First-principles data

MS1 predicts that N (C222_1, No. 20) has an onset of strong absorption (10 per μm) of 9.165 eV, a reflectance at 589 nm of 2.520 %, a refractive index at 589 nm of 1.377, an extinction coefficient at 589 nm of 0.000, a refractive index at 193 nm of 1.501 and an extinction coefficient at 193 nm of 0.000. Measurements on N2 (solid) find a refractive index of 1.22 (at 488 nm, 60 K).
r2SCAN meta-GGA gives Cu2B2S3Se (Pc, No. 7) (uniaxial [100] strain of -1.5%) an onset of strong absorption (10 per μm) of 3.040 eV, a reflectance at 589 nm of 26.76 %, a refractive index at 589 nm of 3.144, an extinction coefficient at 589 nm of 0.002, a refractive index at 193 nm of 2.556 and an extinction coefficient at 193 nm of 1.188.
HSE06+D3 gives Bi3SbSe2Te4 (Pm) an onset of strong absorption (10 per μm) of 1.569 eV, a reflectance at 589 nm of 54.21 %, a refractive index at 589 nm of 5.913, a refractive index at 193 nm of 0.863 and an extinction coefficient at 193 nm of 1.411.
r2SCAN meta-GGA gives HfZrSi2O8 (P-42m, No. 111) an onset of strong absorption (10 per μm) of 5.588 eV, a reflectance at 589 nm of 13.07 %, a refractive index at 589 nm of 2.133, an extinction coefficient at 589 nm of 0.000, a refractive index at 193 nm of 2.701 and an extinction coefficient at 193 nm of 0.528.